Calculated properties

crystal & symmetry & method & K$_0$ [GPa] \\
\hline
La$_5$RuTe$_4$ & I4/m & r²SCAN & 49 \\
Al$_3$Ca$_{12}$Fe$_4$GaO$_{48}$Si$_4$Zr$_8$ & C2 & r2SCAN+U & 132 \\
C$_2$La$_2$S & C2/c & r²SCAN & 81 \\
Hg15Cd16OsO16Se16 & P1 & r²SCAN & 57 \\
AsCd$_2$P$_3$Sn$_2$ & C2 & r2SCAN+rVV10 & 65 \\
Sr5Cu2O8 & I4/mmm & r2SCAN+U & 106 \\
scandium pyrogermanate & P2$_1$/m & r2SCAN+rVV10 & 116 \\
La$_7$O$_{48}$Sb$_8$ScTi$_8$ & P312 & r²SCAN & 109 \\
B$_3$Mn$_5$ & I4/mcm & r²SCAN & 194 \\
potassium hexafluoromanganate(IV) & Fm-3m & r2SCAN+U & 24 \\
rhombohedral Ir$_3$Te$_8$ & - & PBEsol & 80 \\
Bi2MgO4 & C2/m & r²SCAN & 59 \\
GdAl2Ge2 & P-3m1 & r²SCAN & 77 \\
Cl$_4$GdNa & P-1 & r²SCAN & 22 \\
AlCOSc & P6$_3$mc & r²SCAN & 185 \\
Fe$_{17}$Ni$_{12}$ & I-43m & r²SCAN & 187 \\
ZrSb & P213 & r²SCAN & 110 \\
Al$_2$GaNi$_5$ & Cmmm & r²SCAN & 189 \\
Se$_6$Y$_5$ & C2/m & r²SCAN & 66 \\
InS$_3$Sc & Fddd & r2SCAN+rVV10 & 60 \\
Np2NiIr3 & R-3m & r²SCAN & 188 \\
CInZr$_3$ & Pm-3m & r²SCAN & 140 \\
L12 Pd3Sn & Pm-3m & r2SCAN+rVV10 & 177 \\
FeSe$_4$Th$_5$ & C2/m & r²SCAN & 85 \\
Hf$_4$N$_8$Sc$_3$ & C2/m & r²SCAN & 221 \\
Fe$_3$PtSb$_8$ & P2/m & r²SCAN & 76 \\
Ge$_4$SeSnTe$_4$ & R3m & r2SCAN+rVV10 & 38 \\
Er5Pd2Te & I4/mcm & r²SCAN & 70 \\
Ac$_5$GeTe$_4$ & I4/m & r2SCAN+rVV10 & 56 \\
NiMnIn2O6 & P21/c & r2SCAN+U & 194 \\
Sb$_{16}$Si$_9$Zn$_7$ & P-4 & r²SCAN & 53 \\
O$_5$Ra$_3$Si & I4/mcm & r²SCAN & 75 \\